## Ti₃SnN₂ in P6₃/mmc, hexagonal
r²SCAN results
Ti–N nearest-neighbor distance: 2.09 Å
Ti–Sn nearest-neighbor distance: 2.92 Å

## KAgFe₂Cl₈ in P-3m1, trigonal
r²SCAN+U+rVV10 results
Fe–Cl nearest-neighbor distance: 2.18 Å
Ag–Cl nearest-neighbor distance: 2.69 Å
K–Cl nearest-neighbor distance: 3.17 Å

## AgAu₁₄Al in P4/mmm, tetragonal
r²SCAN results
Au–Al nearest-neighbor distance: 2.84 Å
closest Au–Au contact distance: 2.86 Å
Ag–Au nearest-neighbor distance: 2.89 Å

## ordered Ba₀.₅Sr₁.₅CaMoO₆ in R3m, rhombohedral
r²SCAN results
Mo–O nearest-neighbor distance: 1.90 Å
Ca–O nearest-neighbor distance: 2.21 Å
Sr–O nearest-neighbor distance: 2.72 Å
Ba–O nearest-neighbor distance: 2.92 Å

## Ni₆Cu₂Al in P4₂/mnm, tetragonal
r²SCAN results
closest Ni–Ni contact distance: 2.43 Å
Ni–Cu nearest-neighbor distance: 2.46 Å
Ni–Al nearest-neighbor distance: 2.48 Å

## Sc₅Rh₂Ga₅ in Immm, orthorhombic
r²SCAN results
Rh–Ga nearest-neighbor distance: 2.50 Å
closest Ga–Ga contact distance: 2.53 Å
Sc–Rh nearest-neighbor distance: 2.77 Å

## RbMnFe₂Cl₈ in C2/m, monoclinic
r²SCAN+U+rVV10 results
Fe–Cl nearest-neighbor distance: 2.22 Å
Mn–Cl nearest-neighbor distance: 2.48 Å
Rb–Cl nearest-neighbor distance: 3.29 Å

## Ca₅Mg₃ in P4/mmm, tetragonal
r²SCAN results
Ca–Mg nearest-neighbor distance: 3.43 Å